DFT results

DFT (r2SCAN) run on zinc-blende gallium arsenide, germanium diffusing interstitially, path: the lowest for long-range travel, charge +2 (remark: a rival form or path lies close; it may have changed its form; this method missed its lab check) finished: migration barrier at +2% biaxial strain in the (001) plane in the most favourable orientation = 1.157 eV